DFT results

[harmonic transition-state theory on r²SCAN+rVV10//rev-vdW-DF2] reaction Ru(C6H6)(chd)* → Ru(chd)* + C6H6* on Al-terminated RuAl(100), chd: 1,3-cyclohexadiene (remark: the same calculation in rev-vdW-DF2 missed its lab check on barriers; only an estimate, as no saddle converged): log₁₀ of the forward rate constant k_f (s⁻¹) at 200 °C = -5.0, log₁₀ of the forward rate constant k_f (s⁻¹) at 300 °C = -1.9, log₁₀ of the forward rate constant k_f (s⁻¹) at 400 °C = 0.3, log10 of the reverse rate constant in s⁻¹ at 300 °C, per site at unit coverages = -21.0, log10 of the probability of reaction per surface impingement from the gas at 300 °C = -13.7
[HSE06+rVV10 on r²SCAN+rVV10 geometries] Na adatom on a free-standing 1H-WSe2 monolayer with a nearest-neighbour Se divacancy in the top layer, adsorbed from above, 79-atom sheet supercell: highest occupied molecular orbital (HOMO) energy with respect to the vacuum on the atom's side of the sheet = -4.56 eV, ε_LUMO relative to E_vac on the atom's side = -3.68 eV